According to DD-PBE0, interstitial hydrogen in low-density amorphous InGaZnO₄ (5.24 g/cm³) (168-atom sample no. 7) (remark: a learned potential made the glass; not checked against measurements) has a position of the (+1/-1) defect level below the bottom of the conduction band (energetically most favourable site for each charge, hydride centres only at -1) of -0.22 eV and an energy separation E_C − E_T for the +1/-1 transition between the lowest-energy sites of the two charge states of 0.36 eV.